ScAl2InO6 (R3) by GGA-PBEsol => average electronic part of the relative permittivity 4.214, mean long-wavelength refractive index 2.053, signed birefringence (nε − nω) -0.071